formula	system	functional	remark	ΔE‡ relative to the adsorbed reactants [eV]	barrier height measured from the separated reactants [eV]	reverse barrier height measured from the adsorbed product state [eV]	overall barrier E_b (biggest climb from any state to a downstream state, up to and including desorption) [eV]
α-cristobalite SiO2(101) with 4.9 single silanols per nm²	reaction O-H* + SnMe(NMe2)3 → O-SnMe(NMe2)2* + HNMe2 (first ligand exchange), 1.63 nm² cell	r2SCAN+rVV10	this method missed its lab check on barriers; a barrierless path may exist	0.04	-1.31	0.72	0.63